Computed values

Sc5MoN6 (C2/m) | r2SCAN | bulk over shear modulus 1.29 | longitudinal sound speed 9.45 km/s | transverse sound speed 5.83 km/s | mean sound speed 6.43 km/s | Debye temperature 859 K | minimum lattice thermal conductivity 2.4 W/(m K)
CGaLa₃ (C2/m) | r2SCAN | shear modulus 17.7 GPa | Young's modulus 45.6 GPa | Poisson ratio 0.29 | density 6.08 g/cm³ | hydrostatic bulk modulus 31.6 GPa | universal anisotropy index 1.8
O₁₀Sc₂Se₃ (P2₁/c) | r2SCAN | bulk over shear modulus 1.70 | longitudinal sound speed 5.04 km/s | transverse sound speed 2.90 km/s | mean sound speed 3.22 km/s | Debye temperature 391 K | minimum lattice thermal conductivity 1.0 W/(m K)
Rb3(O2)F5 (Cc) | r2SCAN | energy above hull 47 meV/atom | cohesive energy 2.99 eV/atom | density 2.83 g/cm³